When the reaction O-H* + HfCl4 → O-HfCl3* + HCl at a full inhibitor layer of butyltrihydroxysilane (bound by Si(nBu)(OH)3 + H* → SiC4H11O2* + H2O; 2.8 per nm²) on OH-terminated amorphous SiO2 (4.1 OH nm⁻²) (in-plane cell area 1.45 nm²) is calculated with ωB97M-V//r2SCAN+rVV10 (remark: not checked against measurements; one patch of a glass that a learned potential made; the slab has a lower form), the transition-state energy (relative to the separated reactants) is -0.44 eV, the activation barrier (from the adsorbed state) is 1.39 eV, the shift of the transition-state energy by the inhibitor (inhibited less uninhibited surface, each at its best site) is 0.27 eV, the reaction energy (from the separated reactants to the adsorbed products) is -0.66 eV and the reaction energy (from the separated reactants to the separated products) is -0.39 eV. When the reaction N-H* + HfCl4 → N-HfCl3* + HCl at a full inhibitor layer of hexafluoroacetylacetone (enol) (bound by Hhfac + NH2* → C5HO2F6* + NH3; 1.7 per nm²), less one molecule per cell, on a-Si3N4 with 4.3 NH2/nm² and 4.3 NH/nm² (in-plane cell area 1.16 nm²) is calculated with HSE06-D3(BJ)//r2SCAN+rVV10 (remark: not checked against measurements; an unconfirmed saddle; its edge-sharing tetrahedra may be unusually reactive; one patch of a glass that a learned potential made; the slab has a lower form), the transition-state energy (relative to the separated reactants) is -0.77 eV, the activation barrier (from the adsorbed state) is 1.30 eV and the shift of the transition-state energy by the inhibitor (inhibited less uninhibited surface, each at its best site) is 0.73 eV. When the reaction Ru(dmpd)2 → C14H21Ru* + H* (by C-H scission; Ru(dmpd)2 = bis(2,4-dimethylpentadienyl)ruthenium) at a full inhibitor layer of butanethiol (bound by BuSH → C4H9S* + ½ H2; 5.7 per nm²), less one molecule per cell, on clean (0001) surface of ruthenium (in-plane cell area 1.57 nm²) is calculated with r2SCAN+rVV10 (remark: not checked against measurements; an unconfirmed saddle), the transition-state energy (relative to the separated reactants) is 2.60 eV, the activation barrier (from the adsorbed state) is 3.28 eV and the shift of the transition-state energy by the inhibitor (inhibited less uninhibited surface, each at its best site) is 6.26 eV.